DFT results

Calculations on Nb₂Ru₂ZrN₅ (Imm2) (at 10 GPa) with DFT-PBE yield an average DOS within approximately ±0.2 eV of the Fermi level of 0.488 states/eV per atom.
With vdW-DF-cx, we obtain for strontium plumbate (Pm3̄m) an average DOS within approximately ±0.2 eV of the Fermi level of 0.144 states/eV per atom.
Calculations on Al₂In (I4/mmm) with r2SCAN+rVV10 yield an average DOS within approximately ±0.2 eV of the Fermi level of 0.416 states/eV per atom.
Calculations on InCu₃ (Pm3̄m) (on the lattice of Cu3Ge) with DFT-PBEsol yield an average DOS within approximately ±0.2 eV of the Fermi level of 0.261 states/eV per atom, a mean magnitude of the group velocity on the Fermi surface of 12.34 10⁵ m/s, a Voigt–Reuss–Hill shear modulus of 60.99 GPa, an isotropic Young's modulus in the Voigt–Reuss–Hill (VRH) scheme of 167.4 GPa, an elastic modulus C11 of 253.4 GPa and an elastic modulus C12 of 201.4 GPa.